| crystal | symmetry | theory | bulk modulus K [GPa] |
|---|---|---|---|
| tetragonal Mg₄MnO₅ | I4/m | r²SCAN+U | 164 |
| monoclinic AgAuNa₂Se₂ | C2/m | r2SCAN | 25 |